Calculated properties

[MGGAC] beta-lead monoxide in No. 57: conduction-band effective mass = 0.33 m_e
[r2SCAN+D3(BJ)] trigonal AlSnTe3 in No. 162 (remark: doubtful): conduction-band effective mass = 0.11 m_e
[HSE06+D3] tetragonal carbon diselenide (CSe2) in No. 136, +0.75% [110]/[001] shear strain: conduction-band effective mass = 1.23 m_e
[GGA-PBEsol] cubic SrCaY4O8 in No. 216: conduction-band effective mass = 0.44 m_e
[DFT-LDA] vacancy-ordered double perovskite rubidium hexachloroplatinate(IV) in No. 225, biaxial ε_∥ = +1%, (001) plane (remark: doubtful: the result may have an error that comes from the set-up or the analysis): conduction-band effective mass = 0.69 m_e
[WC] monoclinic Pb2Cd2SSe3 in No. 8, at 4.5 GPa (remark: doubtful): conduction-band effective mass = 0.19 m_e
[HSE06 hybrid DFT] monoclinic BeAs2 in No. 14, at 5 GPa: conduction-band effective mass = 0.45 m_e
[r2SCAN meta-GGA] rhombohedral CaY2ZrO6 in No. 146, +2.25% [0001]/[11-20] shear strain: conduction-band effective mass = 0.76 m_e
[GGA-PBEsol] tetragonal ZrSnSi2O8 in No. 82, biaxial ε_∥ = -1.5%, (001) plane: conduction-band effective mass = 0.47 m_e
[SCAN] InAl4As4Sb in R3m: conduction-band effective mass = 0.10 m_e
[GGA-PBEsol] monoclinic MgCd3Zn2Te6 in No. 8: conduction-band effective mass = 0.09 m_e
[GGA-PBEsol] monoclinic Mg2CdZnSe4 in No. 8: conduction-band effective mass = 0.12 m_e
[DFT-LDA] orthorhombic PN2F5 in No. 71: conduction-band effective mass = 2.08 m_e
[r2SCAN+D3(BJ)] monoclinic HfZrPtS3Se3 in No. 8: conduction-band effective mass = 0.86 m_e
[r2SCAN meta-GGA] ScGe3O6H3 in R3m: conduction-band effective mass = 0.86 m_e
[HSE06 hybrid DFT] tetragonal CsNa2NbSe4 in No. 121: conduction-band effective mass = 0.91 m_e